Simulation summary

Compound	Space group	Case	Functional	Remark	Ionization potential [eV]	measured
monoclinic GaTe	C2/m, No. 12	atomically thin sheet, 1 layer	LDA	-	5.01	GaTe (C2/m): ionisation energy 4.95 eV
(101̄0)-oriented LiSbF₆ surface	R3̄, No. 148	4.5 Å film	HISS+SOC	-	8.51	-
(112̄0)-oriented K₃Cl₂I surface	P3̄m1, No. 164	4.6 Å film	PBEsol	-	5.55	-
BiSbS₃	C2/m, No. 12	atomically thin sheet, 2 layers	HSE06+D3	-	6.39	-
BaAlSnH	-	film, in (112̄0) orientation,, about 11 Å thick (on the ordered crystal's own axes), with F for the outermost H	PBEsol	-	3.88	-
(110)-oriented Cs₂CrF₆ surface	Fm3̄m, No. 225	6.3 Å film	r²SCAN+rVV10	-	6.44	-
Al2BAs3	Imm2	(010) surface, 11.4 Å film	HSE06	-	5.02	-
(100)-oriented BaZnTiSe₄ surface	P4/nbm, No. 125	16.3 Å film	PBEsol	-	5.85	-
(110)-oriented CsAuC₂ surface	P4/mmm, No. 123	10.0 Å film	PBEsol	-	4.51	-
(001)-oriented CrBr₂ surface	P4₂/mnm, No. 136	9.4 Å film	r²SCAN+rVV10	-	4.95	-
CaZnAsCl	R-3m	sheet, 1 layer	HSE06+D3	-	5.26	-
lithium azide (LiN3)	C2/m	(010) surface, 8.2 Å film	PBEsol	-	5.80	-
Ba2CN2Br2	C2/m	(010) surface, 9.2 Å film	r2SCAN	-	4.82	-
(001)-oriented Ca₃VN₃ surface	Cmcm, No. 63	10.0 Å film	HSE06	-	3.27	-
GaAl3N2P2	Cm	(010) surface, 5.2 Å film	LDA	-	5.47	-
(110)-oriented Al₂AsBi surface	I4̄2d, No. 122	10.6 Å film	rev-vdW-DF2	-	4.95	-
(100)-oriented ordered Cd₀.₂Zn₀.₈S₀.₄Se₀.₆ surface	Imm2, No. 44	7.9 Å film	optPBE-vdW	-	5.96	-
(100)-oriented ordered Cd₀.₂Hg₀.₈Se₀.₆Te₀.₄ surface	Imm2, No. 44	6.7 Å film	LDA	-	5.30	-
(010)-oriented FrRbCu₂Te₂ surface	Cm, No. 8	6.5 Å film	r²SCAN+rVV10	-	3.88	-
(100)-oriented ordered PbSe₀.₅Te₀.₅ surface	Pmmn, No. 59	17.7 Å film	r2SCAN	-	4.75	-
(100)-oriented RaAgPoF surface	P4/nmm, No. 129	7.0 Å film	N12	-	2.87	-
(112̄0)-oriented Sr₂AsI surface	R3̄m, No. 166	9.1 Å film	PBEsol+D3	-	3.18	-
SiGe	Pmma	(001) surface, 16.6 Å film, hydrogen-capped	LDA	-	4.66	-
(001)-oriented CsVSe₂ surface	C2/c, No. 15	5.3 Å film	r2SCAN	-	4.51	-
Ac2SiBr2	P-3m1	sheet, 2 layers	N12	-	4.51	-
(100)-oriented K₂NaNbSe₄ surface	I4̄2m, No. 121	4.0 Å film	HISS	-	6.44	-
(112̄0)-oriented CaAlAsO surface	P6₃mc, No. 186	5.8 Å film	PBEsol	-	4.64	-
Ba2AuP	Fm-3m	(110) surface, 13.8 Å film	r²SCAN+D3(BJ)-ATM+SOC	-	2.99	-
(100)-oriented CdHgOSe surface	Pca2₁, No. 29	16.7 Å film	HSE12s+SOC	doubtful: this k-mesh is coarse for a metal	5.77	-
ordered MoS₀.₅Se₀.₅Te	-	atomically thin sheet	r2SCAN	doubtful	5.35	-
(110)-oriented Rb₂Te₅ surface	C2/m, No. 12	20.2 Å film	r2SCAN	-	3.70	-
MgCdSTe	R3m	(11-20) surface, 10.8 Å film	N12	-	5.05	-